Calculated properties

Calculations on CaInI3 (Cmcm) with DD-RSH-CAM with spin-orbit coupling yield a calculated difference between the lowest direct and fundamental band gaps (E_dir − Eg) in DD-RSH-CAM of 0.16 eV. Calculations on SrO2 (Pnma) with DD-RSH-CAM with spin-orbit coupling yield a calculated difference between the lowest direct and fundamental band gaps (E_dir − Eg) in DD-RSH-CAM of 0.18 eV. With DD-RSH-CAM with spin-orbit coupling, we obtain for alpha-Bi2O3 (P21/c) a calculated difference between the lowest direct and fundamental band gaps (E_dir − Eg) in DD-RSH-CAM of 0.20 eV. With DD-RSH-CAM with spin-orbit coupling, we obtain for Ag2CdTeI2 (Imm2) a calculated difference between the lowest direct and fundamental band gaps (E_dir − Eg) in DD-RSH-CAM of 0.00 eV. Calculations on ZnBr3Cl (Pmma) with DD-RSH-CAM with spin-orbit coupling yield a calculated difference between the lowest direct and fundamental band gaps (E_dir − Eg) in DD-RSH-CAM of 0.02 eV. With DD-RSH-CAM with spin-orbit coupling, we obtain for KSnGeH (P3m1) a calculated difference between the lowest direct and fundamental band gaps (E_dir − Eg) in DD-RSH-CAM of 0.00 eV. With DD-RSH-CAM with spin-orbit coupling, we obtain for CsNa2BP2 (I4/mmm) a calculated difference between the lowest direct and fundamental band gaps (E_dir − Eg) in DD-RSH-CAM of 0.07 eV. Calculations on Ba2TiPoO6 (R-3) with DD-RSH-CAM with spin-orbit coupling yield a calculated difference between the lowest direct and fundamental band gaps (E_dir − Eg) in DD-RSH-CAM of 0.00 eV. Calculations on BaCN2 (R-3m) with DD-RSH-CAM with spin-orbit coupling yield a calculated difference between the lowest direct and fundamental band gaps (E_dir − Eg) in DD-RSH-CAM of 1.15 eV. With DD-RSH-CAM with spin-orbit coupling, we obtain for CsH (P63/mmc) a calculated difference between the lowest direct and fundamental band gaps (E_dir − Eg) in DD-RSH-CAM of 0.00 eV. Calculations on Cs2NaGaSb2 (Ibam) with DD-RSH-CAM with spin-orbit coupling yield a calculated difference between the lowest direct and fundamental band gaps (E_dir − Eg) in DD-RSH-CAM of 0.07 eV. With DD-RSH-CAM with spin-orbit coupling, we obtain for LiAgBr2 (I-42d) a calculated difference between the lowest direct and fundamental band gaps (E_dir − Eg) in DD-RSH-CAM of 0.00 eV. With DD-RSH-CAM with spin-orbit coupling, we obtain for zinc-blende BePo a calculated difference between the lowest direct and fundamental band gaps (E_dir − Eg) in DD-RSH-CAM of 0.34 eV. With DD-RSH-CAM with spin-orbit coupling, we obtain for cubic Rb2Te a calculated difference between the lowest direct and fundamental band gaps (E_dir − Eg) in DD-RSH-CAM of 0.21 eV. Calculations on alpha-CdIn2Se4 with DD-RSH-CAM with spin-orbit coupling yield a calculated difference between the lowest direct and fundamental band gaps (E_dir − Eg) in DD-RSH-CAM of 0.00 eV. Calculations on Cd2SnSe4 (P-42m) with DD-RSH-CAM with spin-orbit coupling yield a calculated difference between the lowest direct and fundamental band gaps (E_dir − Eg) in DD-RSH-CAM of 0.00 eV. Calculations on Hg2InSe3I (P21) with DD-RSH-CAM with spin-orbit coupling yield a calculated difference between the lowest direct and fundamental band gaps (E_dir − Eg) in DD-RSH-CAM of 0.00 eV. Calculations on MgIn2Se2S2 (R-3m) with DD-RSH-CAM with spin-orbit coupling yield a calculated difference between the lowest direct and fundamental band gaps (E_dir − Eg) in DD-RSH-CAM of 0.00 eV. Calculations on CsAlS2 (C2/c) with DD-RSH-CAM with spin-orbit coupling yield a calculated difference between the lowest direct and fundamental band gaps (E_dir − Eg) in DD-RSH-CAM of 0.00 eV. Calculations on ordered Rb0.5Na0.5I (R-3m) with DD-RSH-CAM with spin-orbit coupling yield a calculated difference between the lowest direct and fundamental band gaps (E_dir − Eg) in DD-RSH-CAM of 0.00 eV. With DD-RSH-CAM with spin-orbit coupling, we obtain for Ga2GeSe2 (P3m1) a calculated difference between the lowest direct and fundamental band gaps (E_dir − Eg) in DD-RSH-CAM of 0.00 eV. Calculations on SbAsO4 (P21/m) with DD-RSH-CAM with spin-orbit coupling yield a calculated difference between the lowest direct and fundamental band gaps (E_dir − Eg) in DD-RSH-CAM of 0.28 eV. Calculations on Li2CdGeO4 (I-42m) with DD-RSH-CAM with spin-orbit coupling yield a calculated difference between the lowest direct and fundamental band gaps (E_dir − Eg) in DD-RSH-CAM of 0.18 eV. Calculations on HgAlS2 (P-1) with DD-RSH-CAM with spin-orbit coupling yield a calculated difference between the lowest direct and fundamental band gaps (E_dir − Eg) in DD-RSH-CAM of 0.22 eV. Calculations on KBeP (P63/mmc) with DD-RSH-CAM yield a calculated difference between the lowest direct and fundamental band gaps (E_dir − Eg) in DD-RSH-CAM of 0.08 eV. With DD-RSH-CAM with spin-orbit coupling, we obtain for PbBr2Cl2 (C2/m) a calculated difference between the lowest direct and fundamental band gaps (E_dir − Eg) in DD-RSH-CAM of 0.16 eV. Calculations on γ-GaSe with DD-RSH-CAM with spin-orbit coupling yield a calculated difference between the lowest direct and fundamental band gaps (E_dir − Eg) in DD-RSH-CAM of 0.09 eV. With DD-RSH-CAM with spin-orbit coupling, we obtain for matlockite-type PbBrF a calculated difference between the lowest direct and fundamental band gaps (E_dir − Eg) in DD-RSH-CAM of 0.00 eV. With DD-RSH-CAM with spin-orbit coupling, we obtain for Cs3Li2GeAs3 (P-62m) a calculated difference between the lowest direct and fundamental band gaps (E_dir − Eg) in DD-RSH-CAM of 0.05 eV. With DD-RSH-CAM with spin-orbit coupling, we obtain for CdSiAs2 (Pna21) a calculated difference between the lowest direct and fundamental band gaps (E_dir − Eg) in DD-RSH-CAM of 0.00 eV. Calculations on SrHg2O2 (C2/m) with DD-RSH-CAM with spin-orbit coupling yield a calculated difference between the lowest direct and fundamental band gaps (E_dir − Eg) in DD-RSH-CAM of 0.36 eV. With DD-RSH-CAM with spin-orbit coupling, we obtain for Ag2InAlTe4 (I-4) a calculated difference between the lowest direct and fundamental band gaps (E_dir − Eg) in DD-RSH-CAM of 0.00 eV.